| compound | system | functional | remark | result |
|---|---|---|---|---|
| CH<sub>2</sub>CCCH on Rh(211) | - | RPBE//rev-vdW-DF2 | the same calculation in rev-vdW-DF2 missed its lab check | reaction energy of formation from gaseous CH<sub>4</sub> and gaseous H<sub>2</sub> 5.23 eV |
| surface reaction AlH(Me-amd)(ads) → AlH(ads) + Me-amd(ads) on Ni(111) | Me-amd: N,N'-dimethylacetamidinate | harmonic transition-state theory on RPBE//rev-vdW-DF2 | - | log10 k<sub>fwd</sub> (s⁻¹) at 200 °C 12.8; log10 k<sub>fwd</sub> (s⁻¹) at 300 °C 13.1; log10 k<sub>fwd</sub> (s⁻¹) at 400 °C 13.1; log10(k<sub>rev</sub>/s⁻¹) at 300 °C, per site at unit coverages 11.7 |